{"compound": "TiWMoAl", "space_group": "F-43m", "method": "PBEsol", "volume [Å³ per atom]": 15}
{"compound": "Y3Fe2B2N3", "space_group": "I4/mmm", "system": "(100)-oriented surface, 5.1 Å thick layer", "method": "HSE06", "remark": "doubtful: it includes the strain energy of another functional's geometry", "surface energy [J/m²]": 2.2}
{"compound": "Mg2SeTe", "space_group": "R3m", "system": "(11-20)-oriented surface, 19.7 Å thick layer", "method": "PBEsol", "electron affinity [eV]": 3.7}
{"compound": "hexagonal LiO", "space_group": "P63/mmc", "system": "As substituting for O, 2.78% As", "method": "HSE06", "net spin moment of the cell [μB]": 1, "largest spin moment on one atom [μB]": 0.348}
{"compound": "magnesium germanide (Mg2Ge)", "space_group": "P31m", "system": "Zn on the Mg site (Zn(Mg)) (4-fold site), sublattice concentration 1/18", "method": "r2SCAN+rVV10", "density of states within about 0.4 eV of the Fermi level [states/eV per atom]": 0.194}
{"compound": "PtNi5", "space_group": "P4/mmm", "system": "(101)-oriented surface, 12.5 Å thick layer", "method": "LDA", "remark": "doubtful: it includes the strain energy of another functional's geometry", "surface energy [J/m²]": 3.0}
{"compound": "CdZn2S2Se", "space_group": "R3m", "system": "(11-20) surface, 3.9 Å film", "method": "r2SCAN", "electron affinity [eV]": 3.3}
{"compound": "LaIrGe2", "space_group": "Cmcm", "system": "(001) surface, 6.6 Å film", "method": "HSE06", "remark": "doubtful: it includes the strain energy of another functional's geometry", "surface energy [J/m²]": 1.2}
{"compound": "Sc6Pd5In", "space_group": "C2/m", "system": "neutral Pd vacancy defect (v(Pd)) (site 1 of 3), 24-atom host supercell", "method": "r2SCAN", "density of states within about 0.4 eV of the Fermi level [states/eV per atom]": 0.670}
{"compound": "MnFeIr4Ga8", "space_group": "C2/m", "method": "r2SCAN", "volume [Å³ per atom]": 15}
{"compound": "Cd8Zn2SeS7Te2", "space_group": "C2", "method": "SevenNet-0 (machine-learned potential)", "shear modulus (Hill average) [GPa]": 13.83, "Young's modulus (Hill average) [GPa]": 37.89, "highest zone-centre vibration of the computed cell [cm⁻¹]": 262.4, "energy of mixing from Cd4ZnS4Te and Cd4ZnSe4Te in the Imm2 structure [meV/atom]": 0.673, "Poisson's ratio (Hill average)": 0.370, "longitudinal speed of sound in a polycrystal [km/s]": 3.702}
{"compound": "ZrCrTa2C4", "space_group": "C2/m", "method": "HSEsol", "calculated band gap [eV]": 0.0}
{"compound": "Cu3AgCd2Si2Te8", "space_group": "C2", "method": "r2SCAN", "energy of formation [eV per atom]": -0.2}
{"compound": "Hf3Zn3N", "space_group": "Fd-3m", "system": "Ta on the Hf site (Ta(Hf)), sublattice concentration 1/12", "method": "vdW-DF2", "density of states within about 0.4 eV of the Fermi level [states/eV per atom]": 0.595}
{"compound": "HgGaTeI", "system": "Ge on the Ga site (Ge(Ga)) in a sheet, sublattice concentration 1/9", "method": "HSE06", "remark": "doubtful", "electron affinity [eV]": 4.2}
{"compound": "Sn3SiSeO7", "space_group": "C2", "method": "HSE06", "remark": "doubtful: it includes the strain energy of another functional's geometry", "energy of mixing from Sn3SiO8 and Sn3SiSe8 in the C222 structure [meV/atom]": 181.9}